DFT results

formula & space group & system & functional & remark & result \\
\hline
pair of neutral K and Nb atoms in vacuum & - & most stable electronic state found within the spin-unrestricted approach & scalar-relativistic Hartree-Fock & unlike r2SCAN's & number of spin-up minus spin-down electrons with the atoms 2.6 Å apart 4 \\
bare Pt(111) & - & reaction MoO2Cl2 → MoO2Cl* + Cl* at a full inhibitor layer of bis(dimethylamino)dimethylsilane (bound by SiMe2(NMe2)2 → SiC6H17N2* + ½ H2; 1.2 per nm²), less one molecule per cell,, 1.67 nm² cell, gas at 10 Pa & transition-state theory on rev-vdW-DF2//r²SCAN+rVV10 & not checked against measurements; with estimated vibrations & lg(k_rev/s⁻¹), T = 400 °C 10.8; log10(r_fwd / s⁻¹) per site at 400 °C, reverse reaction neglected 4.2 \\
gas-phase dissociative electron attachment e⁻ + AlCl2(NMe3) → AlCl2⁻ + NMe3 & - & - & B2GP-PLYP-D3(BJ)//ωB97X-D3(BJ) & not checked against measurements & thermochemical reaction threshold ΔE(0 K) -0.81 eV \\
one Fe atom on free-standing pristine monolayer 1H-MoSe2 & - & - & HSE06+rVV10 on r²SCAN+rVV10 geometries & not checked against measurements & ΔE‡ for passage through the sheet, relative to the landing site 0.85 eV \\
amorphous SiO2 capped with amorphous Al2O3 & - & O atom (bonded to 1 Si at 1.72 Å and 2 Al at 1.83 to 1.85 Å; 4.2 Å from the defect's centre; 1.3 Å into the amorphous Al2O3 from the interface) at an O vacancy with added F (charge -1; 1.1 Å into the amorphous Al2O3 from the interface) in a stack & r²SCAN ΔSCF on HSE06 geometries & atoms' shifts narrowly missed their lab check; one small model of the interface; atoms move off their sites & core-level shift (CLS) of O 1s from its mean binding energy inside the pristine (defect-free) amorphous Al2O3 -0.49 eV \\
BHCl2 adsorbed on Rh(211) & - & - & rev-vdW-DF2 & this method missed its lab check on binding energies; some starts fell apart, so it may be short-lived & harmonic Gibbs free energy of adsorption at 10 Pa and 200 °C -0.82 eV; harmonic Gibbs free energy of adsorption at 10 Pa and 300 °C -0.56 eV; harmonic Gibbs free energy of adsorption at 10 Pa and 400 °C -0.31 eV \\
lone Au ad-atom directly on GaN(10-10), with no layer in between & - & - & transition-state theory on PBEsol with r²SCAN+rVV10's prefactor & the same calculation in r2SCAN+rVV10 missed its lab check on barriers & per-path rate constant for hopping in the direction with the second-lowest barrier at 25 °C 2.8 s⁻¹; per-path rate constant for hopping in the direction with the second-lowest barrier at 100 °C 770 s⁻¹; per-path rate constant for hopping in the direction with the second-lowest barrier at 250 °C 470000 s⁻¹; per-path rate constant for hopping in the direction with the second-lowest barrier at 400 °C 1.6e+07 s⁻¹ \\
gaseous tetraethoxozirconium (Zr(OEt)4) & - & Zr atom (bonded to 4 O), in the isolated-molecule limit & HSE06 ΔSCF on r²SCAN+rVV10 geometries & its lab check passed, but lacked some of these elements; less sure for a transition metal in a compound & shift in Zr 3d5/2 core ionisation energy relative to zirconium attached to 4 Cl in ZrCl4 gas -2.57 eV \\
RuO(PhEt) adsorbed on Ru(10-15) & - & PhEt: ethylbenzene & rev-vdW-DF2 & this method missed its lab check & energy of formation from Ru(s), CH4(g), H2O(g) and H2(g) 4.82 eV \\
SiH2Cl adsorbed on the (111) facet of CoSi2 with Si as the terminating layer & - & - & r²SCAN+rVV10//rev-vdW-DF2 & the same calculation in rev-vdW-DF2 missed its lab check & reaction energy to form it from the gases SiH4, HCl and H2 -1.89 eV \\
non-crystalline In–Ga–Zn oxide with [In]:[Ga]:[Zn] = 1:3:2 & - & O atom (bonded to 1 Ga and 2 Zn; 3.02 Å from the defect) at interstitial H (charge +1; as a hydroxyl; nearest metals Ga at 2.3 Å, Zn at 2.7 Å, In at 2.7 Å, Ga at 2.9 Å and In at 2.9 Å) & r2SCAN & such values missed their lab check; a learned potential made the glass; the sign means little, as η is near 1 & electric quadrupole coupling constant C_Q of the O-17 nucleus -4.40 MHz; EFG asymmetry parameter η 0.98 \\
amorphous In-Ga-Zn oxide (In:Ga:Zn = 2:1:3) & - & Zn atom (with a share of the trapped electrons; neighbours O at 1.94, 2.03 and 2.05 Å; nearest metal In at 2.80 Å; 1.71 Å from the defect) at an O vacancy (charge 0; the missing O was bonded to 1 In, 1 Ga and 2 Zn; nearest metals Zn at 1.7 Å, In at 1.7 Å, Ga at 2.0 Å, Zn at 2.4 Å and Zn at 3.5 Å) & r2SCAN & such values missed their lab check; a learned potential made the glass; it may ionize in a larger cell; includes a lasting rearrangement of the glass; the sign means little, as η is near 1 & ⁶⁷Zn quadrupole coupling C_Q (eQV_zz/h) 21.1 MHz; EFG asymmetry parameter η 0.90 \\
tBuCOOH adsorbed on Mo(110), with half a layer of O in threefold hollows (2×1) & - & not dissociated, surface concentration 0.89E14 cm-2 & r²SCAN+rVV10 & - & sum of the net atomic Bader charges over the adsorbate 0.02 e; Φ(with adsorbate) − Φ(without adsorbate) -0.97 eV \\
low-density amorphous structure of InGaZnO4 at 5.53 grams per cubic centimetre & - & O atom (bonded to 1 In, 1 Ga and 2 Zn at 1.91 to 2.41 Å), quenched structure 6, no defects & r²SCAN with semicore states & such values missed their lab check; a learned potential made the glass & electric quadrupole coupling constant C_Q of the O-17 nucleus 2.73 MHz \\
YCu4Al8 & I4/mmm & r2SCAN-optimized geometry & PBEsol + Boltzmann transport with a constant relaxation time & the same calculation in r2SCAN missed its lab check on Hall coefficients for a constant mean free path; a component's sign depends on the scattering that is assumed & normal Hall coefficient at 295 K (low field along a, negative for n-type conduction) 4.97 ×10⁻¹⁰ m³/C; ordinary Hall resistivity per unit field ρH/B at 295 K for weak B along c (negative for electron-like conduction) 1.57 ×10⁻¹⁰ m³/C; 295 K ordinary Hall coeff. (low field, avg. over directions, − for electrons, + for holes) 3.83 ×10⁻¹⁰ m³/C \\
non-crystalline SiO2 carrying 4.1 OH per nm² of surface & - & C atom (in a molecule with no bond to the surface; bonded to 2 C and 2 Co) of intact adsorbed dicobalt hexacarbonyl tert-butylacetylene, surface coverage 0.69 nm⁻² & r²SCAN ΔSCF on r²SCAN+rVV10 geometries & its lab check passed, but had no case like this; one small patch, and a learned potential made the glass; the surface is metastable, as it has a lower form & binding energy Eb of the carbon 1s level with respect to the vacuum level of the surface without adsorbates (calibrated to one measured line) 289.72 eV \\
homogeneous gas reaction MoF6 + SiCl2 → Mo(SiCl2F)F5 (bond insertion) & - & - & PBE0-D3(BJ)//ωB97X-D3(BJ) & the same calculation in ωB97M-V missed its lab check on activation energies & Δ‡H at 298 K (singlet PES, referenced to separated reactants) 30.3 kJ mol⁻¹ \\
Mo3Pt2N & P4132 & r2SCAN structure & r²SCAN + Boltzmann transport with a constant relaxation time & this method missed its lab check on Hall coefficients for a constant mean free path & 295 K ordinary Hall coeff. (low field, − for electrons, + for holes) -10.2 ×10⁻¹⁰ m³/C \\
gaseous MgCpBr & - & name: bromo(cyclopentadienyl)magnesium & ωB97M-V//ωB97X-D3(BJ) & - & proportion of C 2p character in the vertically ionised molecular orbital 95 %; root-mean-square (RMS) radius of the orbital from which the electron is removed in vertical ionization 1.8 angstrom \\
gas-phase reaction MoO2HBr → MoO2 + HBr & - & - & transition-state theory on ωB97M-V//PBE0-D3(BJ) & not checked against measurements; the saddle lies below the separated products; spin-contaminated; the products need a change of spin & decadic logarithm of k∞ in s⁻¹ at a temperature of 200 °C -16.0; decadic logarithm of k∞ in s⁻¹ at a temperature of 300 °C -10.2; decadic logarithm of k∞ in s⁻¹ at a temperature of 400 °C -6.1 \\
wurtzite ZnO & P63mc & Cl on O's site & HSE06 & - & minimum Cl–Zn interatomic distance in charge state +1 2.34 angstrom; distance of the Cl atom from the lattice site, charge +1 0.05 angstrom \\
gas-phase reaction ReCp(CO)2(PMe3) → ReCp(CO)(PMe3) + CO & - & - & a collision-limit estimate on CCSD(T)//PBE0-D3(BJ) & not checked against measurements; a ground state's spin is unsure & log10 of the upper limit to the high-pressure-limit rate constant (s⁻¹) at 200 °C -14.3; log10 of the upper limit to the high-pressure-limit rate constant (s⁻¹) at 300 °C -8.6; log10 of the upper limit to the high-pressure-limit rate constant (s⁻¹) at 400 °C -4.6 \\
second transition state in the aqueous cleavage of the Si-O bond of Si(CH3)(OH)2-OSiH3 (a cluster model of a low-k organosilicate) by water (helped by H2PO4⁻) & - & 3 further explicit waters, etchant at 1 mol/L, associative path; at this point: Si-O breaks and H transfer & B3LYP-D4/C-PCM & - & Si–O distance to the leaving group 1.922 angstrom; imaginary frequency (absolute value) 611 cm⁻¹ \\
H-containing amorphous SiOCN (11 at.% H, simulated as Si40O40N18C10H14) & - & one H2O molecule, site of lowest insertion energy in one supercell, nearest atom of the unperturbed glass 1.89 Å from its center, tightest contact O–H 1.82 Å & r²SCAN+rVV10 & not checked against measurements; the glass is a bond-switching model; for the intact gas, which may also react with the glass & E_sol (vs. free gas, < 0 if bound) -0.64 eV; zero-point vibrational energy (ZPVE) correction to the solution energy 0.08 eV \\